Calculations on Lu on Hf's site next to Lu on Hf's site in monoclinic HfO2 (P21/c) (charge -1, spin 1/2, about C1 symmetry, nucleus: O with 3 Hf at 2.05 to 2.15 Å, 2.68 Å from the atom with the most spin) with HSE06 (remark: this charge is never the stable one) yield a smallest-magnitude principal value of the ¹⁷O hyperfine tensor of -0.50 MHz, a principal component of A(¹⁷O) with the second-largest magnitude of -0.93 MHz, a ¹⁷O A-tensor eigenvalue of largest magnitude of -38.2 MHz and a core-polarisation term of the isotropic ¹⁷O HFCC of 10.5 MHz.